DFT results

r2SCAN on HSE06 geometries gives the N<sub>Si</sub>–Sn<sub>Si</sub> pair in diamond cubic silicon (#227) (charge 0, spin 1/2, about C3v symmetry, nucleus: Si with 4 Si at 2.35 to 2.36 Å, 6.0 Å from the atom with the most spin, mean of 3 alike) (remark: the isotropic part lacks core polarization) an isotropic ²⁹Si hyperfine coupling a of -20.0 MHz and an axial ²⁹Si hyperfine coupling b (A∥ = a + 2b) of -1.60 MHz. DD-PBE0 on HSE06 geometries predicts that Zn<sub>Si</sub> in 4H-silicon carbide (4H polytype, charge -1, spin 1/2, on the hexagonal site of Si, about Cs symmetry, nucleus: Si with 4 C at 1.85 to 1.89 Å, 1.85 Å from the atom with the most spin) (remark: the isotropic part lacks core polarization) has an isotropic ²⁹Si hyperfine coupling a of 20.5 MHz and an axial ²⁹Si hyperfine coupling b (A∥ = a + 2b) of 0.22 MHz. r2SCAN on HSE06 geometries gives O<sub>i</sub> in β-silicon nitride (charge +1, spin 1/2, about C1 symmetry, nucleus: Si with 4 N at 1.69 to 1.80 Å, 1.8 Å from the atom with the most spin, the higher in isotropic coupling's size of 2 such) (remark: the isotropic part lacks core polarization) an isotropic ²⁹Si hyperfine coupling a of 19.7 MHz and an axial ²⁹Si hyperfine coupling b (A∥ = a + 2b) of -0.29 MHz. PBEsol on HSE06 geometries gives N<sub>i</sub> in alpha-quartz silica (#154) (charge 0, spin 1/2, about C1 symmetry, nucleus: Si with 3 O at 1.60 to 1.61 Å and 1 N at 1.74 Å, 2.41 Å from the atom with the most spin) (remark: the isotropic part lacks core polarization) an isotropic ²⁹Si hyperfine coupling a of 15.5 MHz and an axial ²⁹Si hyperfine coupling b (A∥ = a + 2b) of 1.08 MHz.